{"formula": "NH2NH* → NH2N* + H* on Ru(10-15)", "xc": "optB88-vdW//rev-vdW-DF2", "remark": "the same calculation in rev-vdW-DF2 missed its lab check", "activation barrier from the adsorbed reactant [eV]": 1.23}
{"formula": "TaN", "sg": "P-6m2", "case": "free-standing 0.46 nm diameter [10-10] nanowire, 8 atoms per repeat, as Ta4N4, 300 K, current along the wire", "xc": "r2SCAN meta-GGA", "remark": "not checked against measurements; partly reconstructed from the ideal cut", "ballistic conductance (Fermi level shifted by -0.2 eV) [G₀]": 0.0065, "ballistic conductance (Fermi level shifted by -0.1 eV) [G₀]": 0.0001, "ballistic conductance (Fermi level shifted by +0.1 eV) [G₀]": 0.0002, "ballistic conductance (Fermi level shifted by +0.2 eV) [G₀]": 0.0110}
{"formula": "amorphous InGaZnO4", "case": "Ga atom (bonded to 4 O and 1 H; to 4 O without the defect; 1.95 Å from the defect) at interstitial H (charge -1; as H on metal; nearest metals In at 1.9 Å, Ga at 2.0 Å, Zn at 2.6 Å, Ga at 3.1 Å and Zn at 3.4 Å)", "xc": "LAK on r2SCAN geometries", "remark": "such values missed their lab check; a learned potential made the glass; usually not the lowest form at this charge", "quadrupole coupling C_Q of ⁷¹Ga [MHz]": 11.8}
{"formula": "hydrolysis of the Si-Si bond in SiH2(OH)-SiF3 (a cluster model of silicon) in aqueous solution", "case": "associative mechanism, in pure water, 3 extra water molecules treated explicitly", "xc": "ωB97M-V/SMD//B3LYP-D4", "remark": "this method missed its lab check", "Gibbs energy barrier at 25 °C (largest rise from the reactants or any minimum reached first) [kJ/mol]": 49.2, "log10 of the Eyring rate per bond in s⁻¹ (25 °C, in pure water)": 4.2}
{"formula": "gaseous TiFCl⁻", "case": "doublet, anion of: chlorofluorotitanium", "xc": "ωB97X-D3(BJ)", "remark": "a ground state's spin is unsure", "Hirshfeld charge on the Ti atom [e]": -0.22, "Hirshfeld charge on the F atom [e]": -0.37, "Hirshfeld charge on the Cl atom [e]": -0.41, "Hirshfeld spin population on the Ti atom": 1.01, "Hirshfeld spin population on the F atom": 0.00, "Hirshfeld spin population on the Cl atom": 0.00}
{"formula": "In-Ga-Zn oxide (amorphous, 1:2:1 metal atomic ratio)", "case": "O atom (bonded to 1 Ga and 2 Zn; 3.92 Å from the defect) at an O vacancy (charge +2; the missing O was bonded to 2 Ga and 1 Zn; nearest metals Zn at 2.2 Å, Ga at 2.3 Å, Ga at 2.3 Å, Ga at 3.0 Å and Ga at 3.2 Å)", "xc": "r2SCAN meta-GGA", "remark": "such values missed their lab check; a learned potential made the glass", "quadrupole coupling C_Q of ¹⁷O [MHz]": 4.96, "field-gradient asymmetry η": 0.08}
{"formula": "gaseous HfCp(OMe)⁺", "case": "doublet, cation of: (cyclopentadienyl)(methoxo)hafnium", "xc": "ωB97X-D3(BJ)", "shortest Hf-C distance (center to ligand) [Å]": 2.388, "longest Hf-C distance (center to ligand) [Å]": 2.494, "Hf-O distance [Å]": 1.862, "Cp-Hf-O angle [degrees]": 126}
{"formula": "LuCoGa5", "sg": "P4/mmm", "case": "crystal structure from r2SCAN", "xc": "HSE06 + Boltzmann transport with a constant mean free path", "remark": "the same calculation in r2SCAN missed its lab check; the mean Hall coefficient's sign depends on the scattering that is assumed", "ordinary weak-field Hall coefficient at 295 K (negative if electron-like) (field along a) [×10⁻¹⁰ m³/C]": 2.92, "ordinary weak-field Hall coefficient at 295 K (negative if electron-like) (field along c) [×10⁻¹⁰ m³/C]": -2.26, "ordinary weak-field Hall coefficient at 295 K (negative if electron-like) (averaged over directions) [×10⁻¹⁰ m³/C]": 1.20}
{"formula": "otherwise hydrogen-terminated Si(110) surface", "case": "band of the Si-H stretch of SiH bonded to three Si (one mode per cell) at the reacting site after the step Si2H6(g) → Si2H5* + H* (at two bonded surface atoms (bare Si and bare Si)), 1.3 nm² supercell", "xc": "rev-vdW-DF2", "remark": "not checked against measurements; the product may have lower forms", "infrared intensity (per cell, field normal to the surface) [km/mol]": 4.4}
{"formula": "OH-terminated α-cristobalite SiO2(101) bearing 4.9 single Si–OH groups per square nanometer", "case": "F atom (bonded to Ge) of intact adsorbed GeF4, at a coverage of 0.61/nm²", "xc": "PBEsol ΔSCF on r2SCAN+rVV10 geometries", "remark": "not checked against measurements; at best metastable, as a reacted form is lower", "core-level F 1s binding-energy shift (relative to F bonded to Ge in gaseous GeF4) [eV]": -2.26}
{"formula": "Ge(100)-(2×1), with one OH and one H on each dimer, and every OH on the same side of the row", "case": "reaction O-H* + SiH3(NiPr2) → O-SiH3* + HNiPr2 (first ligand exchange), 1.28 nm² cell", "xc": "HSE06-D3(BJ)//r2SCAN+rVV10", "remark": "r2SCAN+rVV10 missed its lab check on barriers; a higher saddle may lie on the way; the by-product is still bonded", "reverse barrier (from the adsorbed products) [eV]": 0.40}
{"formula": "the aqueous cleavage of the Hf-O bond of Hf(OH)3-OSi(OH)3 (a cluster model of a silicate of Hf) by acid hydrolysis with H3O⁺", "case": "3 further explicit waters, etchant at 1 mol/L, hydrolysis", "xc": "LC-ωPBE-D3(BJ)/SMD//B3LYP-D4", "remark": "this method missed its lab check; includes the metal's uptake of water; the metal may hold too few waters; forms with a further bridge, which can be much lower, were left out", "Gibbs energy of the reactant complex relative to the separated reactants (25 °C) [kJ/mol]": -57.3, "Gibbs energy of the transition state relative to the separated reactants (Hf-O breaks, 25 °C) [kJ/mol]": 5.6, "Gibbs energy of the product complex relative to the separated reactants (25 °C) [kJ/mol]": -36.8}
{"formula": "gas-phase reaction CoCp(CO)2 + SiCl(OSiH3)3 → CoCl(CO)2 + Si(OSiH3)3(cyclo[CHCHCHCHCH])", "case": "second reactant: a molecular model of a chloride; surface modeled: silica", "xc": "ωB97X-D3(BJ)", "Co-Cl distance (new bond in the first product) [Å]": 2.14, "Co-Cl Mayer bond order (new bond in the first product)": 0.91, "Hirshfeld charge on the Co in the first product [e]": 0.17, "Si-C distance (new bond in the second product) [Å]": 1.87, "Si-C Mayer bond order (new bond in the second product)": 0.98, "Hirshfeld charge on the Si at the reaction site in the second product [e]": 0.56}
{"formula": "gaseous [GaH2(OMe)]2", "xc": "PBE0-D3(BJ)", "dipole moment [D]": 0.04, "HOMO energy [eV]": -7.70, "theoretical HOMO-LUMO gap [eV]": 7.15, "zero-point energy [kJ/mol]": 298.7, "standard entropy at 298 K [J/(mol K)]": 420, "harmonic wavenumber of the strongest infrared band [cm-1]": 1998}
{"formula": "aminated (001) surface of monoclinic HfO2 with 3.8 bridging NH2 and 3.8 bridging OH groups per nm²", "case": "Cl atom (in Cl3Hf; bonded to Hf; accepting an H bond from N; one of 2 alike) of the adsorbed product of the step N-H* + HfCl4 → N-HfCl3* + HCl, at a coverage of 0.95/nm²", "xc": "r2SCAN+rVV10", "remark": "the surface is metastable, as it has a lower form; the product may have lower forms", "bond length Cl-Hf [Å]": 2.41, "hydrogen-bond length from H to its acceptor (accepted from N) [Å]": 2.57, "height above the adsorbate-free surface's top heavy atom [Å]": 1.9}
{"formula": "Nb adatom on a free-standing 1H-MoSe2 monolayer with two neighbouring V_Se2 column vacancies, top and bottom Se missing in each", "xc": "rev-vdW-DF2 on r2SCAN+rVV10 geometries", "remark": "the same calculation in r2SCAN+rVV10 missed its lab check", "binding energy (at its deepest site, against the free atom, positive if bound) [eV]": 6.98, "energy relative to the free atom (at the transition state for passing through) [eV]": -6.25, "energy relative to an adatom on the pristine sheet (at its deepest site) [eV]": -4.52, "energy relative to an adatom on the pristine sheet (at the transition state for passing through) [eV]": -3.79}
{"formula": "wurtzite ZnO with Mg on 50% of the cation sites", "case": "(0001) film at -1% biaxial strain, one quasi-random Zn24Mg24O48 cell, uniform polarization reversal through the layered hexagonal structure", "xc": "HSE06 on r2SCAN+rVV10 geometries", "remark": "not checked against measurements", "switching barrier [meV per formula unit]": 267.7}
{"formula": "CF3CO* → CCF3* + O* on Ir(111)", "xc": "harmonic transition-state theory on RPBE//rev-vdW-DF2", "log10 of the forward rate constant in s⁻¹ (200 °C)": -3.9, "log10 of the forward rate constant in s⁻¹ (300 °C)": -0.9, "log10 of the forward rate constant in s⁻¹ (400 °C)": 1.1, "log10 of the backward rate constant in s⁻¹ (300 °C, per site at unit coverages)": -3.2}
{"formula": "gas-phase dissociation MoO(acac)2⁻ → Mo(acac)2 + O⁻", "case": "acac: acetylacetonato", "xc": "ωB97M-V//ωB97X-D3(BJ)", "remark": "not checked against measurements; a ground state's spin is unsure", "dissociation energy at 0 K [eV]": 4.89}
{"formula": "EtCOOH adsorbed on Si0.5Ge0.5(100)-(2×1), with one H on each dimer atom", "case": "undissociated, 0.82 molecules/nm²", "xc": "r2SCAN+rVV10", "remark": "one random arrangement of the alloy; at best metastable, as a reacted form is lower in r2SCAN+rVV10", "net Bader charge on the adsorbate [e]": -0.04, "vacuum level shift on adsorption [eV]": -0.36}
{"formula": "GaN", "case": "substitutional Mn on the Ga site, charge +2, spin 1, about C3v symmetry, nucleus: Ga with 4 N at 1.92 to 2.05 Å, 3.21 Å from the atom with the most spin, mean of 9 alike", "xc": "DD-PBE0 on HSE06 geometries", "remark": "the isotropic part lacks core polarization", "isotropic ⁶⁹Ga hyperfine coupling a [MHz]": 24.1, "axial ⁶⁹Ga hyperfine coupling b (A∥ = a + 2b) [MHz]": 1.95}
{"formula": "TaHBr4* → TaBr4* + H* on the Al-terminated Al3Ta(110) surface", "xc": "rev-vdW-DF2", "remark": "this method puts whole depositions too far uphill", "reaction energy (each species adsorbed separately) [eV]": 0.02}
{"formula": "SiGe (F-43m) with Pb on 6.25% of the Ge sites (1.5×10²¹ cm⁻³)", "case": "ordered alloy, periodic array of neutral dopants, at the undoped r2SCAN lattice, no spin-orbit coupling", "xc": "r2SCAN meta-GGA", "remark": "not checked against measurements", "theoretical band gap of the undoped host [eV]": 0.774}
{"formula": "the gas-phase dissociative ionization e⁻ + BuPO3H2 → CH3CH2CH2CH2P(O)OH⁺ + OH + 2 e⁻", "case": "parent molecule: butylphosphonic acid", "xc": "r2SCAN-D4//ωB97X-D3(BJ)", "remark": "not checked against measurements", "thermochemical threshold energy at 0 K [eV]": 11.94}
{"formula": "a shorted capacitor of polar (Pca21) HfO2 (111) between Pt(111) electrodes", "case": "6 cation planes thick, fcc Pt strained to fit the film, abrupt single-domain model, polarization counted from cubic fluorite, planes counted from the interface that the polarization points away from", "xc": "r2SCAN+rVV10", "remark": "not checked against measurements; an electrode reconstructed", "out-of-plane polar cation-anion offset in cation plane 1 [Å]": 0.14, "out-of-plane polar cation-anion offset in cation plane 2 [Å]": 0.17, "out-of-plane polar cation-anion offset in cation plane 3 [Å]": 0.17, "out-of-plane polar cation-anion offset in cation plane 4 [Å]": 0.17, "out-of-plane polar cation-anion offset in cation plane 5 [Å]": 0.17, "out-of-plane polar cation-anion offset in cation plane 6 [Å]": 0.23}
{"formula": "wurtzite Al0.67Sc0.33N co-doped with Si on 4.17% of cation sites and C on 4.17% of anion sites", "case": "zero stress, one Al30Sc16Si2C2N46 special quasirandom structure (SQS)", "xc": "DFT-LDA", "remark": "the same calculation in r2SCAN+rVV10 missed its lab check", "electromechanical coupling kt² [%]": 23.5}
{"formula": "clean Cu(111)", "case": "Cl atom (in Al2Cl5; bonded to 2 Al) of reacted Al2Cl6 (split into Al2Cl5 (on Cu) and Cl (on Cu)), at a coverage of 1.14/nm²", "xc": "r2SCAN ΔSCF on r2SCAN+rVV10 geometries", "remark": "not checked against measurements; other products may be lower", "core-level Cl 2p3/2 binding-energy shift (relative to Cl bonded to 2 Al in gaseous Al2Cl6, after adding the adsorbate-free surface's work function) [eV]": -2.89, "initial-state part of the Cl 2p3/2 shift (relative to Cl bonded to 2 Al in gaseous Al2Cl6, after adding the adsorbate-free surface's work function) [eV]": -0.79, "final-state (screening) part of the Cl 2p3/2 shift (relative to Cl bonded to 2 Al in gaseous Al2Cl6, after adding the adsorbate-free surface's work function) [eV]": -2.10}
{"formula": "monoclinic ZrO2", "sg": "P21/c", "case": "Zr vacancy, μ_tot(q = -2) = 0 μB, μ_tot(q = -3) = 1 μB, q = -2 in a metastable atomic configuration", "xc": "DD-r2SCAN", "remark": "one charge is never the lowest (negative U); a lower electronic state was found; one vibration describes it poorly; such values missed their lab check", "Huang Rhys factor (charge -2, from the geometry of charge -3)": 48, "effective phonon energy (charge -2, along the -2/-3 configuration coordinate) [meV]": 50, "Huang Rhys factor (charge -3, from the geometry of charge -2)": 130, "effective phonon energy (charge -3, along the -2/-3 configuration coordinate) [meV]": 31}
{"formula": "gas-phase dissociation BMe2(OSiMe3)⁺ → BMe(OSiMe3)⁺ + CH3", "xc": "ωB97M-V//ωB97X-D3(BJ)", "remark": "not checked against measurements", "dissociation energy at 0 K [eV]": 0.27}
{"formula": "amorphous oxide of Ga and Zn in the atomic ratio 5:1", "case": "O atom (bonded to 2 Ga and 1 Zn at 1.84 to 1.98 Å), quenched sample no. 1, free of defects", "xc": "r2SCAN meta-GGA", "remark": "such values missed their lab check; a learned potential made the glass", "quadrupole coupling C_Q of ¹⁷O [MHz]": 6.09, "field-gradient asymmetry η": 0.46}
{"formula": "dissociative electron attachment to gas-phase Mo(CF3)F5 yielding Mo(CF3)F4⁻ + F", "xc": "B2GP-PLYP-D3(BJ)//ωB97X-D3(BJ)", "remark": "not checked against measurements", "thermochemical threshold energy at 0 K [eV]": -0.20}
{"formula": "In-Ga-Zn oxide (amorphous, 4:2:3 metal atomic ratio)", "case": "In atom (bonded to 5 O; 3.57 Å from the defect) at an O vacancy holding two H (charge +2; as one H on metal and a hydroxyl; the missing O was bonded to 2 In and 2 Ga; nearest metals Ga at 1.8 Å, Ga at 2.2 Å, In at 2.4 Å, In at 2.5 Å and Zn at 3.5 Å)", "xc": "HSE06 on r2SCAN geometries", "remark": "such values missed their lab check, which had only other elements; a learned potential made the glass", "quadrupole coupling C_Q of ¹¹⁵In [MHz]": -169}